Simulation summary

Within transition-state theory with Eckart tunneling on ωB97M-V//ωB97X-D3(BJ), the gas-phase protolysis Cu(acac)2 + (CH3)2NNH2 → Cu(CH3N(CH3)NH)(acac) + Hacac (Hacac: acetylacetone (enol), acac: acetylacetonate) (remark: this method missed its lab check on rates) is found to have a log10 k at 100 °C (high-pressure limit, k in cm³ molecule⁻¹ s⁻¹) of -21.5, a log10 k at 200 °C (high-pressure limit, k in cm³ molecule⁻¹ s⁻¹) of -20.2, a log10 k at 300 °C (high-pressure limit, k in cm³ molecule⁻¹ s⁻¹) of -19.3 and a log10 k at 400 °C (high-pressure limit, k in cm³ molecule⁻¹ s⁻¹) of -18.6.